[DFT (LDA)] Li2O [P4_2/mnm, No. 136], (001) facet, 12.2 Å thin film: ionization energy = 5.21 eV
[WC] K4BeP2 [R-3m, No. 166], (11-20) facet, 11.0 Å thin film: ionization energy = 2.51 eV
[DFT (r2SCAN)] Pb3SSeTe [P2_1/m, No. 11], (010) facet, 8.7 Å thin film: ionization energy = 4.96 eV
[hybrid DFT (HSE06)] Li2HgSiSe4 [I-42m], (100) surface, 8.6 Å film: ionization energy = 5.45 eV
[DFT (r2SCAN)] KRhSe2 [R3m, No. 160], (11-20) facet, 9.6 Å thin film: ionization energy = 3.65 eV
[DFT (r2SCAN)] CsAu2P [Cmcm, No. 63], (110) facet, 8.7 Å thin film: ionization energy = 3.54 eV
[DFT (r2SCAN)] Ge2SnF8, neutral Sn-on-Ge antisite defect in a sheet, 33-site supercell (remark: doubtful): ionization energy = 7.16 eV
[r2SCAN+rVV10] ZrSnS3Se [Cm], sheet, 2 layers (remark: doubtful: the smearing may have much effect on the result): ionization energy = 6.64 eV
[vdW-DF2] La2Ti2O7 [C2/m, No. 12], (110) facet, 11.6 Å thin film: ionization energy = 6.45 eV
[mBEEF] Hf4ZrS5Se5 [Cm, No. 8], 2D sheet, layer count 1 (remark: doubtful): ionization energy = 6.34 eV
[hybrid DFT (HSE06)] NaMn3O6 [C2/m, No. 12], (010) facet, 8.4 Å thin film: ionization energy = 6.37 eV
[HISS+SOC] TlCdSb, thin (010)-oriented layer, thickness: approx. 10 Å (remark: doubtful: this k-mesh is coarse for a metal): ionization energy = 4.31 eV
[DFT (LDA)] CdMn2Br6 [P-31m], sheet, 1 layer: ionization energy = 6.11 eV
[DFT (r2SCAN)] hexagonal Gd2O2S [P-3m1], (11-20) surface, 7.6 Å film: ionization energy = 4.57 eV
[r2SCAN+D3(BJ)] ScBi4SbTe9 [Cm, No. 8], 2D sheet, 2-layer stack (remark: doubtful): ionization energy = 5.53 eV
[DFT-PBEsol] PbO2 [Pnma, No. 62], (100) facet, 8.1 Å thin film: ionization energy = 6.99 eV